DFT results

At the r²SCAN+U level, SrNi(SeO4)2(11-212) (R-3) (terminated by O (out of SrNiSe2O6), with O, SrNiSe2O5 (out of SrNiSe2O6) and O beneath) shows a surface energy of 0.49 J/m^2.